Calculated properties

r2SCAN+rVV10 run on orthorhombic Cs2CuO3 (#63) finished: formation enthalpy = -0.99 eV atom⁻¹
r2SCAN+rVV10 run on orthorhombic Rb2Te3 (#71) finished: formation enthalpy = -0.87 eV atom⁻¹
r²SCAN run on hexagonal SrCdGa (#187) finished: formation enthalpy = -0.43 eV atom⁻¹
r²SCAN run on orthorhombic Ca2Rh5B4 (#69) finished: formation enthalpy = -0.69 eV atom⁻¹
r²SCAN run on trigonal Th2CO2 (#164) finished: formation enthalpy = -2.64 eV atom⁻¹
r²SCAN run on monoclinic InAlSe3 (#9) finished: formation enthalpy = -0.85 eV atom⁻¹
r2SCAN+U run on Ba2FeInO5 (Imma) finished: formation enthalpy = -2.42 eV atom⁻¹
r2SCAN+rVV10 run on tetragonal V3Ni4Sb4 (#121) finished: formation enthalpy = -0.24 eV atom⁻¹
r²SCAN run on cubic BaZn3P3 (#223) finished: formation enthalpy = -0.63 eV atom⁻¹
r²SCAN run on orthorhombic WRu8Pt (#38) finished: formation enthalpy = -0.04 eV atom⁻¹
r²SCAN run on rhombohedral KFeCr2Se4 (#166) finished: formation enthalpy = -0.79 eV atom⁻¹
r²SCAN run on monoclinic V3W2Os3 (#6) finished: formation enthalpy = -0.20 eV atom⁻¹
r²SCAN run on TiOF2 (R-3) finished: formation enthalpy = -3.52 eV atom⁻¹
r²SCAN run on monoclinic MnNpF6 (#11) finished: formation enthalpy = -3.57 eV atom⁻¹
r²SCAN run on trigonal NiPtAl3 (#164) finished: formation enthalpy = -0.84 eV atom⁻¹
GGA-PBE run on LiMnCoNi (F-43m) finished: formation enthalpy = 0.11 eV atom⁻¹